DFT results

At the r2SCAN+rVV10 level, an M-phase (P21/c) ZrO₂ (001) film with 8 layers of metal ions and vacuum on both sides (no adsorbates) (remark: not checked against measurements) shows a surface stress f along the 5.13 Å cell axis (f > 0 for tension) of 2.86 N/m, a surface stress ⊥ 5.13 Å cell edge (+ tensile, − compressive) of 4.55 N/m and a magnitude of the surface shear stress along the 5.13 Å cell edge of 5.23 N/m.